DFT results

r2SCAN+rVV10 run on Al2O3 (amorphous, 7.2 surface OH per nm²), surface O atom (bonded to H and 2 Al; 2.4 Å below the surface's top heavy atom; one of 3 alike) (remark: one small patch, and a learned potential made the glass; the surface is metastable, as it has a lower form) finished: interatomic distance between bonded O and H atoms = 0.97 Å, minimum bond distance r_min(O–Al) = 1.89 Å, distance from O to its farthest bonded Al neighbor = 1.95 Å
r2SCAN+rVV10 run on Ir(111), with a quarter layer of O in fcc hollows (2×2), surface O atom (bonded to H and 2 Ir; donating an H bond to I; 0.5 Å above the adsorbate-free surface's top heavy atom) beside reacted HI (split into I (on Ir) and H (on O)), coverage 0.98 per nm² (remark: other products may be lower) finished: interatomic distance between bonded O and H atoms = 0.97 Å, minimum bond distance r_min(O–Ir) = 2.13 Å, distance from O to its farthest bonded Ir neighbor = 2.17 Å, H···I hydrogen-bond length (as donor) = 2.91 Å
r2SCAN+rVV10 run on OH-terminated α-cristobalite SiO2(101) bearing 4.9 single Si–OH groups per square nanometer, O atom (in C6H20GeHfN3O3; bonded to H and Ge; donating an H bond to N; one of 2 alike) of the adsorbed product of the step Ge-O-H* + Hf(NMe2)4 → Ge-O-Hf(NMe2)3* + HNMe2 (earlier: GeCl4 binds at O-H and loses Cl as HCl, then H2O replaces the grafted group's Cl with OH, releasing HCl (three times)), θ = 0.61 nm⁻² (remark: the product may have lower forms) finished: interatomic distance between bonded O and H atoms = 0.99 Å, interatomic distance between bonded O and Ge atoms = 1.74 Å, H···N hydrogen-bond length (as donor) = 1.96 Å, height h above the top non-H atom of the adsorbate-free slab = 2.7 Å
r2SCAN+rVV10 run on hydroxylated monoclinic HfO2(-111), with 2.3 terminal OH and 2.3 bridging OH per nm², O atom (in C4H10O3P; bonded to H and P; donating an H bond to O) of reacted BuPO3H2 (split into C4H10O3P (on Hf) and H (on O)), coverage 0.76 per nm² (remark: other products may be lower) finished: interatomic distance between bonded O and H atoms = 1.00 Å, interatomic distance between bonded O and P atoms = 1.57 Å, H···O hydrogen-bond length (as donor) = 1.66 Å, height h above the top non-H atom of the adsorbate-free slab = 1.3 Å